{"compound": "ZnCuO2", "space_group": "Ima2, #46", "method": "PBE", "mean density of states in a window of roughly ±0.4 eV centred on E_F [states/eV per atom]": 0.686, "spin polarisation near the Fermi level [%]": -22.15, "maximum site-projected spin moment [Bohr magnetons]": 0.318, "energy per atom referenced to the P-4m2 atomic arrangement [meV atom⁻¹]": -5.875}
{"compound": "Hf2CaBaO6", "space_group": "P4/mmm, #123", "system": "at 5 gigapascals", "method": "PBE", "unit-cell parameter a [Å]": 4.119, "unit-cell parameter c [Å]": 8.234, "theoretical density [g/cm^3]": 7.492, "avg. NN distance r_NN [Å]": 2.215, "mean distance between the calcium site and the 12 closest atoms [Å]": 2.872}
{"compound": "In2Te5", "space_group": "I4/m, #87", "method": "PBEsol", "softest optical mode frequency at q = 0 (negative if unstable) [cm⁻¹]": 39.69}
{"compound": "TlAsGe2N4", "space_group": "I-4, #82", "system": "at 8 gigapascals", "method": "LDA", "mean density of states in a window of roughly ±0.2 eV centred on E_F [states/eV per atom]": 0.497}